{"compound": "grain-boundary diffusion of Pt along the (10-11)[1-210] symmetric tilt boundary of hcp Ru", "method": "DFT (r2SCAN)", "remark": "this method missed its lab check", "energy of the substitutional Pt above the most stable state of Pt there [eV]": 0.00, "energy of the pair of substitutional Pt and a vacancy on Ru sites above the most stable state of Pt there [eV]": 1.68}